First-principles data

bare amorphous InGaZnO4, surface Zn atom (bonded to 4 O; 1.6 Å below the adsorbate-free surface's top heavy atom) beside the adsorbed product of the step Ta(NMe2)5 → Ta(NMe2)4* + NMe2*, coverage 0.86 per nm² by r²SCAN ΔSCF on r²SCAN+rVV10 geometries (remark: its lab check passed, but had no case like this; one small patch, and a learned potential made the glass; the product may have lower forms) → Zn 2p3/2 relative binding energy (substrate line set to zero) -0.10 eV, initial-state contribution to the Zn 2p3/2 core-level shift relative to the substrate peak -0.08 eV, relaxation contribution to the Zn 2p3/2 chemical shift with respect to the substrate peak -0.02 eV